DFT results

PBE predicts that a two-dimensional (2D) nanosheet of ScTeCl has a calculated energy gap of 1.00 eV.